We ran SevenNet-0 (machine-learned potential) on the (001) facet of monoclinic ordered FeGe0.5Si0.5 (space group P2_1) (9.2 Å thick layer) and found that its surface energy is 1.6 J/m^2.
We ran HSE06@PBE on the (110) facet of tetragonal FH3Na4 (space group P4/mmm) (4.8 Å thick layer) and found that its calculated minimum vertical band gap is 4.200 eV.